compound; space group; case; experiment; theory; result
Ga3PSb2; No. 156; substitutional Se on the P site (SeP) (site 1 of 2), 1 in every 6 substituted; -; DFT (PBE); "length of lattice vector a 4.253 Å; c lattice constant 20.84 Å; average of the 4 shortest interatomic distances from the doping site 2.707 Å; change in cell volume per atom 1.374 %"
ordered BiBr0.5I2.5; No. 8; -; -; PBE+D3(BJ); "length of lattice vector a 7.503 Å; b lattice parameter 12.84 Å; c lattice constant 6.871 Å; crystal density 5.681 g cm⁻³; average nearest-neighbor distance 3.022 Å; β (conventional cell) 90.53 deg"
NiBr2; No. 166; -; a = 3.708 Å (CdCl2 type), density = 5.098 g/cm³ (trigonal); r2SCAN+rVV10; "length of lattice vector a 3.642 Å; c lattice constant 18.34 Å; crystal density 5.168 g cm⁻³; average nearest-neighbor distance 2.536 Å; mean interlayer spacing ⟨d⟩ 6.113 Å"
rutile-type IrO2; -; substitutional F on the O site (FO), 1 in every 16 substituted; -; DFT (PBEsol); "length of lattice vector a 4.503 Å; c lattice constant 3.173 Å; average of the 3 shortest interatomic distances from the doping site 2.075 Å; change in cell volume per atom 1.081 %"
W3NbS5Se3; No. 8; -; -; PBE+D3(BJ); "length of lattice vector a 15.35 Å; b lattice parameter 3.242 Å; c lattice constant 11.24 Å; crystal density 7.814 g cm⁻³; average nearest-neighbor distance 2.445 Å; β (conventional cell) 127.7 deg"
InGaBi2; P-4m2; Zn substituting for Ga, 12.5% Zn; -; DFT (PBEsol); "length of lattice vector a 4.766 Å; c lattice constant 4.810 Å; average of the 12 shortest interatomic distances from the doping site 3.374 Å; change in cell volume per atom -0.403 %"
NiCo3Si4; No. 146; substitutional Al on the Si site (AlSi) (next to 6 Co, 1 Ni and 6 Si), with 6.25% aluminum; -; DFT (r2SCAN); "length of lattice vector a 6.211 Å; c lattice constant 7.683 Å; average of the 13 shortest interatomic distances from the doping site 2.550 Å; change in cell volume per atom 0.553 %"
Zn2Mg2TeSe3; No. 42; -; -; DFT (PBE); "length of lattice vector a 8.435 Å; b lattice parameter 8.474 Å; c lattice constant 12.00 Å"
ordered Hf0.5Zr0.5Se2; No. 164; substitutional Mo on the Hf site (MoHf), (0001)-oriented, in-plane biaxial strain of +1.5%, 1 of 4 sites doped; -; rev-vdW-DF2; "length of lattice vector a 3.784 Å; average of the 6 shortest interatomic distances from the doping site 2.618 Å; change in cell volume per atom -0.868 %"
InPd2Lu2; No. 127; -; -; DFT (PBEsol); "length of lattice vector a 7.547 Å; c lattice constant 3.574 Å"
C; R-3m; under +0.5% of biaxial strain in the (111) plane; -; DFT (PBEsol); "length of lattice vector a 2.528 Å; c lattice constant 6.146 Å"
Mo2TaC3; No. 187; substitutional S on the C site (SC) (site 4 of 4), with 16.7% sulfur; -; DFT (PBE); "length of lattice vector a 2.988 Å; c lattice constant 17.70 Å; average of the 6 shortest interatomic distances from the doping site 2.500 Å; change in cell volume per atom 5.518 %"